Formula & Space group & Case & Theory & Remark & Result & observed \\
\hline
SrBi2Ta2O9 & I4/mmm & - & DFT-r2SCAN & - & calculated density 8.93 g cm⁻³; signed distance to the hull of all other phases (positive above) 21 meV per atom; cohesive energy of the solid 6.00 eV/atom & SrBi2Ta2O9 (orthorhombic layered perovskite, Cmc21): density = 8.785 g/cm³ (theoretical density from lattice constants) \\
ordered Sr$_{0.75}$Ca$_{0.25}$B$_2$O$_4$(110) slab & P2 & - & DFT-r2SCAN & - & surface energy γ 0.78 J/m^2 & - \\
PtIrP$_3$S & P2$_1$ & - & DFT-r2SCAN & - & E$_{form}$ -0.82 eV/atom & - \\
CuCs$_3$O$_2$ & P4$_1$2$_1$2 & - & r2SCAN+U & - & magnetization M 0.00 Bohr magnetons per atom & - \\
ordered HgW$_{1.5}$Mo$_{0.5}$Se$_3$S & R-3m & - & AMSET without the carriers' screening of phonons (r2SCAN's bands fitted to HSE06's, with spin-orbit coupling) & - & Seebeck coefficient calculated with AMSET at 600 K and an electron concentration of 10¹⁹ cm⁻³ -483 μV/K; polar optical phonon scattering rate of electrons in the pure crystal at 600 K 12.0 per ps & - \\
Mo$_3$AlGa$_3$Mn$_2$BeMgO$_{16}$ & P3m1 & - & DFT-HSE06 & - & E$_{form}$ -2.19 eV/atom & - \\
AlCuAgLiSe$_4$ & I-4 & - & r2SCAN+rVV10 & - & lowest principal plasma energy 1.87 eV; intermediate principal plasma energy normalized to the largest 1; solar-weighted absorptance of a planar surface 60 %; visible light transmittance of a film 10 nm thick 87 %; quasi-static Q$_{LSPR}$ (−ε$_1$/ε$_2$) at 1064 nm 1.38; optical reflectivity at a wavelength of 1064 nm 72 % & - \\
Mn$_2$AgLaSr$_3$O$_9$ & I4mm & - & r2SCAN+U & - & site magnetic moment (max.) 2.57 Bohr magnetons; saturation magnetisation μ_0M_s 0.00 T; magnitude of the spin polarisation of the Fermi-level density of states 0.00 %; energetic preference for ferromagnetism over the lowest-lying alternative ordering -16 meV per magnetic atom & - \\
Li6Ca2SnS6 & R-3 & - & DFT-HSE06 & - & p-type Fermi surface complexity factor calculated with the HSE06 hybrid functional 5.8; smallest eigenvalue of the HSE06 hole effective mass tensor 2.31 m_0; largest eigenvalue of the HSE06 hole effective mass tensor 7.85 m_0; HSE06 minimum direct VB1–VB2 splitting near the VBM 1.01 eV; assured hole Fermi surface complexity factor (HSE06) 5.8; assured valence-band density of states effective mass at the HSE06 level 8.68 m_0 & - \\
Co$_2$FeSi$_6$ & I4/mmm & - & DFT-r2SCAN & - & site magnetic moment (max.) 0.97 Bohr magnetons; saturation magnetisation μ_0M_s 0.00 T; magnitude of the spin polarisation of the Fermi-level density of states 0.00 %; energetic preference for ferromagnetism over the lowest-lying alternative ordering -28 meV per magnetic atom & - \\
Ag$_2$BaO$_2$ & I4$_1$/amd & - & DFT-r2SCAN & - & atomic volume 18.6 Å³/atom & - \\
TmTa$_{5}$B$_{12}$ & P6/mmm & - & DFT-r2SCAN & 4f moments left out & magnetization M 0.00 Bohr magnetons per atom & - \\
PdSr$_2$O$_3$ & Immm & - & DFT-r2SCAN & - & computed E$_P$ at the smallest direct gap 0.00 eV & - \\
Sn$_5$CuIr$_4$WSc$_4$Li$_5$ & I-4 & - & r2SCANh & - & atomic volume 16.2 Å³/atom & - \\
ScHf3Zr2CuTe2 & Amm2 & - & r2SCAN+rVV10 & - & E$_{form}$ -0.59 eV/atom & - \\
ZnFe$_4$Zr & F-43m & - & DFT-r2SCAN & - & calculated density 7.64 g cm⁻³; signed distance to the hull of all other phases (positive above) 93 meV per atom; cohesive energy of the solid 4.36 eV/atom; D(E$_F$) 1.25 per eV per atom & - \\
titanyl bromide & Imm2 & - & HSE06+D3 & - & magnetization M 0.00 Bohr magnetons per atom & - \\
HgAl2GeSb4 & I-42m & temperature: 600, bands: hse06, carriers: electrons, doping: 19 & perturbation theory (r2SCAN) & - & high-frequency dielectric constant used as input to AMSET 16.4 & - \\
Ac$_3$Sr$_2$N$_3$H$_4$ & I4/mmm & - & DFT-HSE06 & - & computed minimum direct energy gap 1.28 eV & - \\
ordered HgAs$_{0.5}$P$_{1.5}$ & P2$_1$ & temperature: 300 & r2SCAN+rVV10 & - & r2SCAN-BTE phonon thermal conductivity at room temperature, maximised over all directions 1.43 W m⁻¹ K⁻¹; r2SCAN-BTE orientationally averaged lattice thermal conductivity at room temperature in the isotopically pure limit 1.16 W m⁻¹ K⁻¹; Γ$_{4ph}$/Γ$_{total}$ of heat-carrying phonons at room temperature (r2SCAN, BTE) 17.0 %; r2SCAN BTE mean free path Λ$_{50}$ at 50% thermal conductivity accumulation at room temperature 69.8 nm; κ$_{ph}$,a (300 K, r2SCAN BTE) 0.90 W m⁻¹ K⁻¹; lattice thermal conductivity along the b axis at room temperature (BTE, r2SCAN) 1.43 W m⁻¹ K⁻¹ & - \\
Sn$_2$Ir$_3$Ge & P-62m & - & DFT-r2SCAN & - & magnetization M 0.00 Bohr magnetons per atom & - \\
Si$_6$AsH$_3$ & Cmc2$_1$ & - & HSEsol & - & magnetization M 0.00 Bohr magnetons per atom & - \\
SnW2O8 & P2/c & - & Boltzmann equation in the hybrid HSE06 & - & relative coherence contribution to the lattice thermal conductivity at room temperature (BTE, HSE06) 3.60 %; max/min LTC anisotropy at room temperature (DFT-HSE06 + BTE) 1.40; HSE06 Boltzmann-transport lattice thermal conductivity κ$_l$ along the poorest-conducting direction at room temperature 7.64 W m⁻¹ K⁻¹; mean relative phonon linewidth at room temperature (BTE, HSE06) 1.40 %; HSE06-BTE ⟨κ$_l$⟩ at room temperature 8.89 W m⁻¹ K⁻¹; isotropically averaged κ$_{ph}$ for 20 nm grains at room temperature at the HSE06 level 2.8 W m⁻¹ K⁻¹ & - \\
NiCo$_2$ & Pnma & - & DFT-PBEsol & - & mean current spin polarization ⟨P⟩ (e-ph scattering only) 93 %; max. current spin polarization P$_{max}$ over all directions (e–ph scattering only) 95 %; absolute value of the average spin polarisation of the phonon-limited current 93 %; phonon-limited electrical resistivity at room temperature in the lowest-resistivity direction 2.10 micro-ohm cm & - \\